Crystal  Symmetry  Functional  Formation energy from the elements [eV per atom]
Na2SnGeCl6  R3  r2SCAN+rVV10  -1.48
Ca2AgSn  P4/mmm  r²SCAN  -0.54